dissociative electron capture by gaseous GeCl3(NSi2H6) to give GeCl2(NSi2H6)⁻ and atomic chlorine by r2SCAN-D4//ωB97X-D3(BJ) (remark: not checked against measurements) -> 0 K thermochemical limit for the reaction 0.31 eV
dissociative ionization of gaseous BH(OH) by electron impact to give BH + OH⁺ + 2 e⁻ by r2SCAN-D4//ωB97X-D3(BJ) (remark: not checked against measurements) -> 0 K thermochemical limit for the reaction 18.97 eV
gas-phase dissociative ionization e⁻ + Hdmap → (CH3)2NCH2C(CH3)OH + H⁺ + 2 e⁻, parent molecule: 1-dimethylamino-2-propanol by ωB97M-V//ωB97X-D3(BJ) -> 0 K thermochemical limit for the reaction 17.32 eV
gas-phase dissociative electron attachment e⁻ + Zn(NHtBu) → Zn + NHtBu⁻ by r2SCAN-D4//ωB97X-D3(BJ) (remark: not checked against measurements) -> 0 K thermochemical limit for the reaction 0.23 eV
reaction ZnH(CF3)(g) + e⁻ → ZnH⁺(g) + CF3⁻(g) + e⁻ by CCSD(T)//ωB97X-D3(BJ) (remark: not checked against measurements) -> 0 K thermochemical limit for the reaction 9.36 eV
ion-pair production in the gas phase (e + SnFI3 → SnI3⁺ + F⁻ + e) by B2GP-PLYP-D3(BJ)//ωB97X-D3(BJ) (remark: not checked against measurements) -> 0 K thermochemical limit for the reaction 8.67 eV
ion-pair production in the gas phase (e + WHF → WF⁺ + H⁻ + e) by r2SCAN-D4//ωB97X-D3(BJ) (remark: not checked against measurements) -> 0 K thermochemical limit for the reaction 10.47 eV
gas-phase dissociative electron attachment e⁻ + IrCp(chd) → Ir(chd)⁻ + Cp, chd: 1,3-cyclohexadiene by PBE0-D3(BJ)//ωB97X-D3(BJ) (remark: not checked against measurements) -> 0 K thermochemical limit for the reaction 4.77 eV
gas-phase dissociative ionization e⁻ + InCl(NEtMe) → In(NEtMe) + Cl⁺ + 2 e⁻ by CCSD(T)//ωB97X-D3(BJ) (remark: not checked against measurements) -> 0 K thermochemical limit for the reaction 15.21 eV
gas-phase dissociative ionization e⁻ + ScCp → Sc⁺ + Cp + 2 e⁻ by CCSD(T)//ωB97X-D3(BJ) (remark: not checked against measurements) -> 0 K thermochemical limit for the reaction 10.17 eV
gas-phase ion-pair formation e⁻ + Co(EtCp)H → Co(EtCp)⁺ + H⁻ + e⁻ by ωB97M-V//ωB97X-D3(BJ) (remark: not checked against measurements) -> 0 K thermochemical limit for the reaction 8.76 eV
gas-phase ion-pair formation e⁻ + InH2(hmds) → InH(hmds)⁺ + H⁻ + e⁻, hmds: bis(trimethylsilyl)amido by ωB97M-V//ωB97X-D3(BJ) (remark: not checked against measurements) -> 0 K thermochemical limit for the reaction 8.13 eV
reaction W(O)H(g) + e⁻ → WH(g) + O⁻(g) by B2GP-PLYP-D3(BJ)//ωB97X-D3(BJ) (remark: not checked against measurements) -> 0 K thermochemical limit for the reaction 6.00 eV
reaction NbI3(g) + e⁻ → NbI2(g) + I⁻(g) by CCSD(T)//ωB97X-D3(BJ) (remark: not checked against measurements) -> 0 K thermochemical limit for the reaction -0.05 eV
gas-phase dissociative electron attachment e⁻ + HiPr-amd → CH3CHNHC(CH3)NCH(CH3)2⁻ + CH3, parent molecule: N,N'-diisopropylacetamidine by PBE0-D3(BJ)//ωB97X-D3(BJ) (remark: not checked against measurements) -> 0 K thermochemical limit for the reaction 3.27 eV
gas-phase dissociative ionization e⁻ + BMe2Et → BMeEt + CH3⁺ + 2 e⁻ by CCSD(T)//ωB97X-D3(BJ) (remark: not checked against measurements) -> 0 K thermochemical limit for the reaction 14.20 eV
the gas-phase dissociative electron attachment e⁻ + Rh(NMe2)2 → Rh(NMe2)⁻ + NMe2 by B2GP-PLYP-D3(BJ)//ωB97X-D3(BJ) (remark: not checked against measurements) -> 0 K thermochemical limit for the reaction 2.31 eV
gas-phase dissociative electron attachment e⁻ + MoCp2F2 → MoCpF2 + Cp⁻ by PBE0-D3(BJ)//ωB97X-D3(BJ) (remark: not checked against measurements; a ground state's spin is unsure) -> 0 K thermochemical limit for the reaction 0.66 eV
gas-phase dissociative electron attachment e⁻ + FeCp(CO)2 → FeCp(CO)⁻ + CO by B2GP-PLYP-D3(BJ)//ωB97X-D3(BJ) (remark: not checked against measurements; spin-contaminated) -> 0 K thermochemical limit for the reaction 1.35 eV
In(SiCl3)Cl⁺ formation from gas-phase In(SiCl3)Cl2 (e⁻ + In(SiCl3)Cl2 → In(SiCl3)Cl⁺ + Cl + 2e⁻) by B2GP-PLYP-D3(BJ)//ωB97X-D3(BJ) (remark: not checked against measurements) -> 0 K thermochemical limit for the reaction 10.78 eV
gas-phase DEA reaction e⁻ + LiBr → Li⁻ + Br by PBE0-D3(BJ)//ωB97X-D3(BJ) (remark: not checked against measurements) -> 0 K thermochemical limit for the reaction 3.57 eV
the gas-phase ion-pair formation e⁻ + GeHFCl → GeHF⁺ + Cl⁻ + e⁻ by CCSD(T)//ωB97X-D3(BJ) (remark: not checked against measurements) -> 0 K thermochemical limit for the reaction 8.79 eV
the gas-phase dissociative ionization e⁻ + SiI(NMe2)2 → Si(NMe2)2 + I⁺ + 2 e⁻ by r2SCAN-D4//ωB97X-D3(BJ) (remark: not checked against measurements) -> 0 K thermochemical limit for the reaction 12.16 eV
the gas-phase dissociative electron attachment e⁻ + BO2 → BO + O⁻ by r2SCAN-D4//ωB97X-D3(BJ) (remark: not checked against measurements) -> 0 K thermochemical limit for the reaction 4.30 eV